First-principles data

DFT-r2SCAN predicts that the •Ge≡Ge3 defect near the GeO2/Ge(111) interface (1.0 Å into the Ge from interface 1) (remark: one site in one model; one charge is only metastable; the same calculation in HSE06 failed its lab check on Si and SiC) has a thermodynamic charge-state transition energy (+1/0) from the top of the germanium valence band of -0.42 eV and a thermodynamic charge-state transition energy (0/-1) from the top of the germanium valence band of -0.06 eV. DFT-r2SCAN gives the •Ge≡Ge3 defect near the Al2O3/Ge(001) interface (0.3 Å into the Ge from interface 1, the upper (001) face of Ge against Al2O3) (remark: one site in one model; one charge is only metastable; includes a wider rearrangement of the stack; the same calculation in HSE06 failed its lab check on Si and SiC) a thermodynamic charge-state transition energy (+1/-1) from the top of the germanium valence band of 0.62 eV.